Task: estimate the r2SCAN+rVV10 result for CeK3La2Se6 [C2/m].
Answer: ΔE$_{f}$ -2.07 eV atom⁻¹

Q: What does r2SCAN+rVV10 give for C9H5O5Re [P-1]?
A: The effective mass of electrons is 6.90 m₀.

Q: What does r²SCAN give for La$_{7}$Co$_{2}$Zn$_{2}$ [Cmmm]?
A: The Zn quadrupolar coupling constant C$_{Q}$ (absolute value) is 6.79 MHz and the highest zero-field quadrupole resonance frequency of the Zn nuclei is 2.04 MHz.

Q: What does r²SCAN give for Gd2AgAl3 [R-3m]?
A: The main component V$_{zz}$ of the EFG tensor at Al is 1.46 ×10²¹ V/m², the EFG asymmetry parameter η at the Al site is 0.14, the Al quadrupolar coupling constant C$_{Q}$ (absolute value) is 5.16 MHz and the highest zero-field quadrupole resonance frequency of the Al nuclei is 1.54 MHz.

Task: estimate the r²SCAN result for Y$_{2}$SnSi [P2$_{1}$/m].
Answer: Y 4d electron count per atom (filled states) 2.2, centre of gravity of the occupied Y 4d states with respect to the Fermi energy -2.01 eV, Sn 5s electron count per atom (filled states) 1.3, centre of gravity of the occupied Sn 5s states with respect to the Fermi energy -7.86 eV, Sn 5p electron count per atom (filled states) 2.9 and centre of gravity of the occupied Sn 5p states with respect to the Fermi energy -2.72 eV

Q: What does r2SCAN+rVV10 give for C12H16Br2CuN8 [C2/c]?
A: The electron DOS effective mass is 16 m₀, the effective DOS N$_{c}$ (T = 300 K) is 1.6e+21 cm^-3, the CB1–CB2 separation within the CBM spin channel is 0.00 eV, the energy separation to the opposite-spin conduction band minimum is 2.18 eV, the hole density-of-states effective mass is 16 m₀ and the effective valence band density of states (300 K) is 1.7e+21 cm^-3.

Q: What does r²SCAN give for Ba$_{2}$In$_{3}$Ge [Cm]?
A: The shear modulus G is 19.8 GPa, the tensile modulus is 49.8 GPa, the Poisson's ratio (μ) is 0.26, the density ρ is 6.04 g cm⁻³, the bulk modulus (K) is 33.9 GPa and the A^U is 0.88.

Q: What does r2SCAN+U give for CaPuO$_{2}$Br [P2$_{1}$/m]?
A: The Br quadrupolar coupling constant C$_{Q}$ (absolute value) is 25.5 MHz and the highest zero-field quadrupole resonance frequency of the Br nuclei is 13.1 MHz.

Task: estimate the r²SCAN result for Ca$_{5}$Al$_{2}$Ge$_{2}$N$_{8}$ [Pbcn].
Answer: mean atomic volume 13.4 Å^3/atom

Task: estimate the r2SCAN+rVV10 result for C$_{20}$H$_{28}$AuS$_{6}$ [P$\bar{1}$].
Answer: ε′(633 nm) 3.9 and imaginary part of the dielectric function at 633 nm 0.06

Q: What does r²SCAN give for Y$_{10}$FeCd$_{3}$ [P6$_{3}$/mmc]?
A: The number of electrons outside the atoms per formula unit is 0.53.

Q: What does r²SCAN give for AgNb$_{14}$O$_{36}$ [Immm]?
A: The g(E$_{F}$) is 0.070 per eV per atom.

Task: estimate the r2SCAN+rVV10 result for Tl$_{2}$Ca$_{3}$F$_{8}$ [C2/m].
Answer: shortest Ca–F bond length 2.22 angstrom and shortest Tl–F bond length 2.63 angstrom

Q: What does r²SCAN give for LiSrInO$_{3}$ [P2$_{1}$/m]?
A: The Sr quadrupolar coupling constant C$_{Q}$ (absolute value) is 37.6 MHz, the highest zero-field quadrupole resonance frequency of the Sr nuclei is 6.27 MHz, the main component V$_{zz}$ of the EFG tensor at In is -6.61 ×10²¹ V/m², the EFG asymmetry parameter η at the In site is 0.89, the In quadrupolar coupling constant C$_{Q}$ (absolute value) is 123 MHz and the highest zero-field quadrupole resonance frequency of the In nuclei is 19.2 MHz.

Task: estimate the r²SCAN result for Li$_{2}$PmYS$_{4}$ [P2/m].
Answer: electron DOS effective mass 0.82 m₀, effective DOS N$_{c}$ (T = 300 K) 1.9e+19 cm^-3, energy separation between the two lowest conduction bands 0.05 eV, hole mass 0.98 m₀, hole density-of-states effective mass 2.5 m₀ and effective valence band density of states (300 K) 9.8e+19 cm^-3

Task: estimate the r²SCAN result for Ir$_{2}$VAl [P4/mmm].
Answer: maximum sphere-projected spin moment 0.77 μ_B

Q: What does r²SCAN give for NbRh$_{6}$Pt$_{2}$ [C2/m]?
A: The lightness in the CIE L*a*b* color space is 88, the color coordinate a* is 0.00, the color parameter b* is 2 and the chroma in the CIE L*a*b* colour space is 2.

Task: estimate the r²SCAN result for TiVMn [Imma].
Answer: 44 component of the elastic stiffness tensor in Voigt notation 67.6 GPa, 55 component of the elastic stiffness tensor in Voigt notation 66.2 GPa and 66 component of the elastic stiffness tensor in Voigt notation 67.4 GPa

Task: estimate the r²SCAN result for Hf$_{2}$Pt$_{3}$ [I4/mmm].
Answer: average Hf Bader charge 1.90 e and average Pt Bader charge -1.27 e

Q: What does r²SCAN give for LaIrC [P42/mmc]?
A: The lightness in the CIE L*a*b* color space is 75, the color coordinate a* is 3, the color parameter b* is 11 and the chroma in the CIE L*a*b* colour space is 12.

Task: estimate the r²SCAN result for Ca2LaZn2 [Cmcm].
Answer: ε′(633 nm) -8.7 and imaginary part of the dielectric function at 633 nm 13

Task: estimate the r2SCAN+rVV10 shifted to the HSE06 gap result for KCu$_{2}$TcCl$_{8}$ [P$\bar{1}$].
Answer: long-wavelength index of refraction 2.28, high-frequency relative permittivity 5.19, real refractive index (589 nm) 2.19, long-wavelength birefringence 0.492, birefringence at 589 nm 0.450 and direct-transition absorption onset at α = 1 × 10⁴ cm⁻¹ 1.00 eV

Q: What does r²SCAN give for Sr$_{2}$Pt$_{6}$SiP [R$\bar{3}$m]?
A: The ε′(633 nm) is 3.5 and the imaginary part of the dielectric function at 633 nm is 17.

Task: estimate the r2SCAN+U result for MnSc2O4 [Fd-3m].
Answer: main component V$_{zz}$ of the EFG tensor at Mn 0.00 ×10²¹ V/m², main component V$_{zz}$ of the EFG tensor at Sc -1.79 ×10²¹ V/m², EFG asymmetry parameter η at the Sc site 0.00, Sc quadrupolar coupling constant C$_{Q}$ (absolute value) 9.53 MHz, highest zero-field quadrupole resonance frequency of the Sc nuclei 2.04 MHz and main component V$_{zz}$ of the EFG tensor at O 2.12 ×10²¹ V/m²